Computed values

When ScOBr (scandium oxide bromide) in #59 is calculated with evGW0 from PBE, the minimum vertical QP gap in eigenvalue-only self-consistent GW with fixed W (evGW0) is 6.93 eV.

When KCaCoH6 in F-43m is calculated with evGW0 from PBE, the minimum vertical QP gap in eigenvalue-only self-consistent GW with fixed W (evGW0) is 3.75 eV.

We ran evGW0 from r2SCAN on K₂ZnBr₄ (dipotassium tetrabromozincate) in #11 and found that its minimum vertical QP gap in eigenvalue-only self-consistent GW with fixed W (evGW0) is 6.78 eV.

When BaP2O6 in P212121 is calculated with evGW0 from r2SCAN, the minimum vertical QP gap in eigenvalue-only self-consistent GW with fixed W (evGW0) is 9.36 eV.

When mercury gallium fluoride (HgGaF₄) in #2 is calculated with evGW0 from r2SCAN, the minimum vertical QP gap in eigenvalue-only self-consistent GW with fixed W (evGW0) is 6.24 eV.

When KCO₃ (potassium peroxodicarbonate) in #2 is calculated with evGW0 from r2SCAN, the minimum vertical QP gap in eigenvalue-only self-consistent GW with fixed W (evGW0) is 9.46 eV.

When rhenium aluminum silicide (ReAlSi) in #129 is calculated with evGW0 from PBE, the minimum vertical QP gap in eigenvalue-only self-consistent GW with fixed W (evGW0) is 1.45 eV.